| Compound | Symmetry | Theory | Calculated VBM–CBM gap [eV] |
|---|---|---|---|
| Na2H2Cl3F | Pm | PBEsol | 4.94 |